DFT-r2SCAN run on nitrogen substituting for oxygen near the interface of amorphous SiO2 on amorphous InGaZnO4, model 2, z = 3.5 Å into amorphous InGaZnO4, with z = 0 at interface 1 (remark: one site in one model; one charge is only metastable; the glass itself may hold the carrier; includes a wider rearrangement of the stack; an unsure charge correction; the same calculation in HSE06 missed its lab check) finished: +5/+4 trap level above the valence band edge of amorphous InGaZnO4 = 1.64 eV, +4/+3 trap level above the valence band edge of amorphous InGaZnO4 = 2.03 eV